{"formula": "Mg_Sc at the Σ5 (310)[001] STGB in L1₂ Al3Sc", "case": "most stable site, one solute atom per 1.06 nm²", "xc": "DFT (r2SCAN)", "shortest Mg-Al distance from the solute [Å]": 2.94, "shortest Mg-Sc distance from the solute [Å]": 3.31, "Bader charge of the Mg solute [e]": 1.52, "Voronoi volume of the Mg solute [Å³]": 21.2}